Calculated properties

Task: estimate the r²SCAN and HSE06 result for Cs2LiFe(CN)6 in Fm-3m.
Answer: strongest infrared line 322 cm-1, strongest infrared line's intensity 901 km/mol, total infrared intensity 1986 km/mol and highest polar longitudinal frequency 2173 cm-1

Q: What does r2SCAN give for Ba3Y2Cu2PtO10 in C2/m (at 600 K)?
A: The frequency below which heat is carried (50%) is 54 cm-1 and the frequency below which heat is carried (90%) is 267 cm-1.

Task: estimate the HSE06 + SOC result for holes in the valence band of monoclinic LiNb3O8 in C2/c.
Answer: Seebeck coefficient at 600 K (doping 1e+18 per cm³) 760 μV/K, Seebeck coefficient at 600 K (doping 1e+19 per cm³) 562 μV/K, Seebeck coefficient at 600 K (doping 1e+20 per cm³) 366 μV/K and Seebeck coefficient at 600 K (doping 1e+21 per cm³) 183 μV/K

Task: estimate the HSE06 + SOC result for n-type carriers in Ruddlesden-Popper Ba2O4Zr.
Answer: highest power factor over relaxation time (300 K) 8.7 ×10¹⁰ W/(m K² s), highest power factor over relaxation time (600 K) 17 ×10¹⁰ W/(m K² s) and highest power factor over relaxation time (900 K) 27 ×10¹⁰ W/(m K² s)

Task: estimate the r2SCAN result for Sc3NiC4 in Immm.
Answer: highest mode slope 3.5 cm-1/GPa, highest mode Gruneisen parameter 0.63, least Gruneisen parameter of modes from 50 cm-1 0.59 and bulk modulus 184 GPa

Task: estimate the r2SCAN result for hexagonal AlLa3NiS7 in P63 (temp. 600 K).
Answer: lattice thermal conductivity 1.0 W/(m K), isotopically pure lattice thermal conductivity 1.0 W/(m K), lattice thermal conductivity in 100 nm grains 0.85 W/(m K), lattice thermal diffusivity 0.57 mm²/s, isochoric heat capacity 1.78 MJ/(m³ K) and heat capacity weighted anharmonic linewidth percent of frequency 5.2

Task: estimate the r2SCAN result for HfAl4C4 in P-3m1 (at 300 K).
Answer: median speed (heat carriers along the worst direction) 3.8 km/s and median lifetime (heat carriers along the worst direction) 48 ps

Task: estimate the r2SCAN result for orthorhombic AuLa4LiO8 in Cmmm.
Answer: mean phonon frequency (Li) 306 cm-1, mean phonon frequency (La) 142 cm-1, mean phonon frequency (Au) 150 cm-1 and mean phonon frequency (O) 366 cm-1

Task: estimate the r²SCAN+rVV10 result for trigonal H6Na2O6Pt in P-3 (temp. 300 K).
Answer: lattice thermal conductivity within one 100 nm grain (a) 2.6 W/(m K), lattice thermal conductivity within one 100 nm grain (b) 2.6 W/(m K) and lattice thermal conductivity within one 100 nm grain (c) 2.7 W/(m K)

Q: What does HSE06 + SOC give for holes in the valence band of 1T-S2Zr?
A: The highest power factor over relaxation time (300 K) is 11 ×10¹⁰ W/(m K² s), the highest power factor over relaxation time (600 K) is 24 ×10¹⁰ W/(m K² s) and the highest power factor over relaxation time (900 K) is 52 ×10¹⁰ W/(m K² s).

Task: estimate the r2SCAN result for rhombohedral FeNiSb2Ti2 in R3m.
Answer: isochoric specific heat at 298 K 0.301 J/(g K)

Q: What does r2SCAN give for LaSnSbO6 in P312?
A: The powder d is 0.17 pm/V, the largest d with pump and harmonic polarised alike is 0.24 pm/V and the Miller ratio is 0.009 pm/V.

Task: estimate the HSE06 + SOC result for n-type carriers in tetragonal BaO2 in I4/mmm.
Answer: highest power factor over relaxation time (300 K) 4.0 ×10¹⁰ W/(m K² s), highest power factor over relaxation time (600 K) 11 ×10¹⁰ W/(m K² s) and highest power factor over relaxation time (900 K) 20 ×10¹⁰ W/(m K² s)

Task: estimate the r2SCAN result for novgorodovaite (Ca2(C2O4)Cl2·2H2O).
Answer: rms displacement along one axis at 0 K (Ca) 0.050 Å, rms displacement along one axis at 0 K (H) 0.143 Å, rms displacement along one axis at 0 K (C) 0.054 Å, rms displacement along one axis at 0 K (O) 0.064 Å and rms displacement along one axis at 0 K (Cl) 0.059 Å

Task: estimate the r²SCAN+U result for tetragonal CoGaO4Rh in P4122.
Answer: rms displacement along one axis at 298 K (Co) 0.068 Å, rms displacement along one axis at 298 K (Ga) 0.062 Å, rms displacement along one axis at 298 K (Rh) 0.052 Å and rms displacement along one axis at 298 K (O) 0.067 Å

Q: What does r2SCAN give for monoclinic As3Cd2PSi2 in C2 (temp. 600 K)?
A: The median free path (heat carriers) is 130 nm, the median speed (heat carriers) is 2.6 km/s and the median lifetime (heat carriers) is 45 ps.